DFT results

r²SCAN run on CaNi4S4O4 [C2/m] finished: E_form = -0.89 eV atom⁻¹
r2SCAN+D3(BJ) run on monoclinic ordered LiAgSe0.5S0.5 [Pm, #6] (remark: doubtful) finished: static dielectric constant ε0 = 11.2
MS1 run on tetragonal AlCuMo [I4mm, #107] finished: mean density of states in a window of roughly ±0.2 eV centred on EF = 0.464 states/eV per atom, mean Fermi velocity ⟨vF⟩ = 4.814 10⁵ m/s
optB88-vdW run on trigonal AlGa3N3As [P3m1, #156], sheared by +1.2% between the [1-100] and [11-20] axes finished: mean density of states in a window of roughly ±0.2 eV centred on EF = 0.136 states/eV per atom
PBEsol run on tetragonal Ga5CoHf [P4/mmm, #123] finished: E_form = -0.41 eV atom⁻¹
HSE06 run on tetragonal PtSrBa [I4mm, #107] finished: E_form = -0.59 eV atom⁻¹
PET-MAD-S 1.6+D3(BJ) (machine-learned potential) run on trigonal ordered Cd0.625Hg0.375S [P3m1, #156], biaxial ε∥ = -3%, (0001) plane finished: volume per atom = 24.5 A^3/atom
HSE06 run on rhombohedral ordered In0.2Ga0.8P0.2As0.8 [R3m, #160], at a pressure of 2 GPa finished: lowest zone-center optical phonon frequency (negative if imaginary) = 40.09 cm-1
HSE06 run on tetragonal Ru2HfB2 [I4/mmm, #139], at a pressure of 4 GPa finished: lowest zone-center optical phonon frequency (negative if imaginary) = 114.3 cm-1
PBEsol run on rhombohedral LaLiS2 [R-3m, #166] finished: hole effective mass mh* harmonically averaged over directions = 1.059 m0, modulus of rigidity (Hill average) = 22.91 GPa, Hill Young's modulus EH = 58.88 GPa, elastic stiffness c11 = 96.37 GPa, elastic stiffness c12 = 36.30 GPa
r²SCAN run on cubic AlNiRuTi [F-43m, #216], with the lattice vectors of TiRuRhAl finished: magnetic moment = 0.21 Bohr magnetons per atom
r²SCAN run on orthorhombic Al3AgTi2 [Cmmm, #65], biaxial ε∥ = -1.5%, (010) plane finished: mean density of states in a window of roughly ±0.2 eV centred on EF = 0.445 states/eV per atom, strain energy = 5.000 meV/atom, half-trace of the in-plane stress tensor (compression negative) = -3.465 GPa
PBEsol run on hexagonal AuSrGe [P-6m2, #187] finished: mass per unit volume = 8.182 g/cc, average nearest-neighbour interatomic distance = 2.827 Å, length of lattice vector a = 4.467 Å, cell parameter along the c axis = 4.196 Å, average Sr-site bond length (12 nearest neighbors) = 3.324 Å
PBEsol run on orthorhombic W3S8O [Cmmm, #65] finished: mean density of states in a window of roughly ±0.4 eV centred on EF = 0.512 states/eV per atom
PET-MAD-S 1.6 (machine-learned potential) run on tetragonal Zr2BaAs2 [I4/mmm, #139] finished: E_form = -1.13 eV atom⁻¹
PBEsol+D3(BJ) run on rhombohedral ordered CdSe0.5Te0.5 [R3m, #160], -1% axial strain in the [0001] direction (remark: doubtful: the gap is so narrow that the bands may be crossed or inverted) finished: calculated energy gap = 0.14 eV
rSCAN run on V2Pd [Fd-3m] finished: mean density of states in a window of roughly ±0.2 eV centred on EF = 1.049 states/eV per atom
PBEsol run on triclinic ordered MgSn0.75Ge0.25As2 [P1, #1] finished: calculated energy gap = 0.59 eV
HSE06 run on monoclinic Au5Ta [C2/m, #12], at a pressure of 9 GPa finished: calculated energy gap = 0.00 eV
PET-OMAD-S (machine-learned potential) run on tetragonal Ga2AgCuSe4 [I-4, #82] finished: volume per atom = 22.9 A^3/atom
r²SCAN run on tetragonal Al4Nb2Sc [I4/mmm, #139] finished: ρ(300 K) = 22.5 micro-ohm cm
PBEsol run on tetragonal Al3Ga4Ba [P4/mmm, #123] (remark: without LO-TO splitting) finished: maximum zone-center phonon frequency (no LO-TO splitting) = 329 cm-1
r²SCAN run on orthorhombic MgLi2Cl2Br2 [Cmmm, #65] finished: E_form = -1.96 eV atom⁻¹
PBEsol run on Au2Ga2Sn [P-3m1] (remark: without LO-TO splitting) finished: maximum zone-center phonon frequency (no LO-TO splitting) = 162 cm-1